Experimentally, CdSe (P63mc) has a thermal conductivity of 9 W/(m K) (300 K, approximate). CdSe [Pmmn] was studied in PBEsol, where its min. optical phonon freq. at Γ (imag. as negative) equals 25.04 cm-1, its directionally averaged lattice thermal conductivity κ_L at 300 K equals 1.615 W/m·K and its orientation-averaged phonon thermal conductivity at 300 K for isotopically pure material equals 1.626 W/m·K.